Calculated properties

amorphous SiO₂ surface bearing 4.1 OH groups per nm², reaction Ru(cymene)(chd) → Ru(cymene)* + chd (with further changes of bonds; Ru(cymene)(chd) = (1,3-cyclohexadiene)(p-cymene)ruthenium), 1.45 nm² cell by ωB97M-V//r²SCAN+rVV10 (remark: r2SCAN+rVV10 missed its lab check on barriers; a lower path may exist; one patch of a glass that a learned potential made; other bonds change too; the products lie above the transition state; the saddle may be that of another motion; the slab has a lower form) => activation barrier from the adsorbed state 2.05 eV, apparent barrier (transition state vs. separated reactants) 0.64 eV